First-principles data

Task: estimate the r2SCAN + spin-orbit coupling result for C11H17ClO3Pd (P-1).
Answer: valence-band spin splitting 0.00 meV, k-linear spin-splitting coefficient of the valence band 0.00 eV Å, conduction band spin-splitting energy 0.00 meV and conduction band spin splitting parameter αc 0.00 eV Å

Task: estimate the r2SCAN + spin-orbit coupling result for Cd2TeSe (R3m).
Answer: valence-band spin splitting 0.00 meV, conduction band spin-splitting energy 0.00 meV and conduction band spin splitting parameter αc 0.29 eV Å

Q: What does r2SCAN + spin-orbit coupling give for lanthanum oxycyanamide (P-3m1)?
A: The valence-band spin splitting is 0.00 meV, the k-linear spin-splitting coefficient of the valence band is 0.00 eV Å, the conduction band spin-splitting energy is 0.00 meV and the conduction band spin splitting parameter αc is 0.00 eV Å.

Task: estimate the r2SCAN + spin-orbit coupling result for C14H20N2O (P-1).
Answer: valence-band spin splitting 0.00 meV, k-linear spin-splitting coefficient of the valence band 0.00 eV Å, conduction band spin-splitting energy 0.00 meV and conduction band spin splitting parameter αc 0.00 eV Å

Q: What does r2SCAN + spin-orbit coupling give for Rb2CuP (Cmcm)?
A: The valence-band spin splitting is 0.00 meV, the k-linear spin-splitting coefficient of the valence band is 0.00 eV Å, the conduction band spin-splitting energy is 0.00 meV and the conduction band spin splitting parameter αc is 0.00 eV Å.

Q: What does r2SCAN + spin-orbit coupling give for HgP2 (P63/mmc)?
A: The valence-band spin splitting is 0.00 meV, the k-linear spin-splitting coefficient of the valence band is 0.00 eV Å, the conduction band spin-splitting energy is 0.00 meV and the conduction band spin splitting parameter αc is 0.00 eV Å.

Q: What does r2SCAN + spin-orbit coupling give for Rb3(B12H12)Br (R-3m)?
A: The valence-band spin splitting is 0.00 meV, the k-linear spin-splitting coefficient of the valence band is 0.00 eV Å, the conduction band spin-splitting energy is 0.00 meV and the conduction band spin splitting parameter αc is 0.00 eV Å.

Q: What does r2SCAN + spin-orbit coupling give for BaZn3ScGaO7 (P63mc)?
A: The valence-band spin splitting is 0.00 meV and the conduction band spin-splitting energy is 0.00 meV.

Task: estimate the r2SCAN + spin-orbit coupling result for TlPb2YCl8 (P2/m).
Answer: valence-band spin splitting 0.00 meV, k-linear spin-splitting coefficient of the valence band 0.00 eV Å, conduction band spin-splitting energy 0.00 meV and conduction band spin splitting parameter αc 0.00 eV Å

Q: What does r2SCAN + spin-orbit coupling give for Li3Mg(CO3)(PO4) (P21)?
A: The valence-band spin splitting is 1 meV and the conduction band spin-splitting energy is 0.00 meV.

Task: estimate the r2SCAN + spin-orbit coupling result for Li3SrVN3 (R-3).
Answer: valence-band spin splitting 0.00 meV, k-linear spin-splitting coefficient of the valence band 0.00 eV Å, conduction band spin-splitting energy 0.00 meV and conduction band spin splitting parameter αc 0.00 eV Å

Q: What does r2SCAN + spin-orbit coupling give for Ba2CaPbF8 (I4/mmm)?
A: The valence-band spin splitting is 0.00 meV, the k-linear spin-splitting coefficient of the valence band is 0.00 eV Å, the conduction band spin-splitting energy is 0.00 meV and the conduction band spin splitting parameter αc is 0.00 eV Å.

Q: What does r2SCAN + spin-orbit coupling give for C15H16O2S2 (P-1)?
A: The valence-band spin splitting is 0.00 meV, the k-linear spin-splitting coefficient of the valence band is 0.00 eV Å, the conduction band spin-splitting energy is 0.00 meV and the conduction band spin splitting parameter αc is 0.00 eV Å.

Q: What does r2SCAN + spin-orbit coupling give for Cu2ZnSiSe2S2 (C2)?
A: The valence-band spin splitting is 0.00 meV, the k-linear spin-splitting coefficient of the valence band is 0.08 eV Å, the conduction band spin-splitting energy is 0.00 meV and the conduction band spin splitting parameter αc is 0.09 eV Å.

Q: What does r2SCAN + spin-orbit coupling give for CuMg2GaS4 (I-42m)?
A: The valence-band spin splitting is 0.00 meV and the conduction band spin-splitting energy is 0.00 meV.

Q: What does r2SCAN + spin-orbit coupling give for Cs2TiBr4F2 (C2/m)?
A: The valence-band spin splitting is 0.00 meV, the k-linear spin-splitting coefficient of the valence band is 0.00 eV Å, the conduction band spin-splitting energy is 0.00 meV and the conduction band spin splitting parameter αc is 0.00 eV Å.

Task: estimate the r2SCAN + spin-orbit coupling result for C10H12Cl2N4O2Zn (P-1).
Answer: valence-band spin splitting 0.00 meV, k-linear spin-splitting coefficient of the valence band 0.00 eV Å, conduction band spin-splitting energy 0.00 meV and conduction band spin splitting parameter αc 0.00 eV Å

Q: What does r2SCAN + spin-orbit coupling give for AcAlSeO6 (P312)?
A: The valence-band spin splitting is 110 meV and the conduction band spin-splitting energy is 0.00 meV.

Q: What does r2SCAN + spin-orbit coupling give for ScInS2 (P63/mmc)?
A: The valence-band spin splitting is 0.00 meV, the k-linear spin-splitting coefficient of the valence band is 0.00 eV Å, the conduction band spin-splitting energy is 0.00 meV and the conduction band spin splitting parameter αc is 0.00 eV Å.

Task: estimate the r2SCAN + spin-orbit coupling result for Cs2Tl2PtO6 (C2/m).
Answer: valence-band spin splitting 0.00 meV, k-linear spin-splitting coefficient of the valence band 0.00 eV Å, conduction band spin-splitting energy 0.00 meV and conduction band spin splitting parameter αc 0.00 eV Å

Task: estimate the r2SCAN + spin-orbit coupling result for Ba3P2Se8 (P21/c).
Answer: valence-band spin splitting 0.00 meV, k-linear spin-splitting coefficient of the valence band 0.00 eV Å, conduction band spin-splitting energy 0.00 meV and conduction band spin splitting parameter αc 0.00 eV Å

Task: estimate the r2SCAN + spin-orbit coupling result for Y2Ag2Te3S (Cm).
Answer: valence-band spin splitting 3 meV, k-linear spin-splitting coefficient of the valence band 0.21 eV Å, conduction band spin-splitting energy 2 meV and conduction band spin splitting parameter αc 0.14 eV Å

Q: What does r2SCAN + spin-orbit coupling give for K2AuH (Cmcm)?
A: The valence-band spin splitting is 0.00 meV, the k-linear spin-splitting coefficient of the valence band is 0.00 eV Å, the conduction band spin-splitting energy is 0.00 meV and the conduction band spin splitting parameter αc is 0.00 eV Å.

Q: What does r2SCAN + spin-orbit coupling give for Pb5S2Br6 (C2/m)?
A: The valence-band spin splitting is 0.00 meV, the k-linear spin-splitting coefficient of the valence band is 0.00 eV Å, the conduction band spin-splitting energy is 0.00 meV and the conduction band spin splitting parameter αc is 0.00 eV Å.